Simulation summary

formula & theory & Gibbs free energy of reaction at 200 °C and 1 bar [kJ mol⁻¹] & Gibbs free energy of reaction at 300 °C and 1 bar [kJ mol⁻¹] & Gibbs free energy of reaction at 400 °C and 1 bar [kJ mol⁻¹] \\
\hline
homogeneous gas reaction AlH(CH$_{3}$)$_{2}$ + SiF$_{2}$ → Al(SiHF$_{2}$)(CH$_{3}$)$_{2}$ (bond insertion) & ωB97M-V//ωB97X-D3(BJ) & -27.3 & -11.0 & 5.3 \\